DFT results

Task: estimate the CHGNet 0.3.0 (machine-learned potential) result for a free-standing 2D crystal of GeS (+1% biaxial strain in its plane).
Answer: strain-induced change in total energy 0.638 meV atom⁻¹ and mean in-plane 2D stress (positive = tensile) 0.218 N/m

Q: What does rev-vdW-DF2 give for CdGeSb2Te5 in No. 156 (+2% biaxial strain in the (0001) plane, other dimensions held)?
A: The strain-induced change in total energy is 7.190 meV atom⁻¹ and the average in-plane stress (tensile positive) is 1.832 GPa.

Q: What does PET-OMAD-S (machine-learned potential) give for Cd6Se5Te in R3 (+3% uniaxial strain along [0001], other dimensions held)?
A: The strain-induced change in total energy is 6.266 meV atom⁻¹ and the uniaxial stress σ (positive in tension) is 2.266 GPa.

Q: What does MACE-MPA-0 (machine-learned potential) give for alpha-Ga2O3 (+2.4% uniaxial strain along [0001], other dimensions held)?
A: The strain-induced change in total energy is 5.233 meV atom⁻¹ and the uniaxial stress σ (positive in tension) is 6.936 GPa.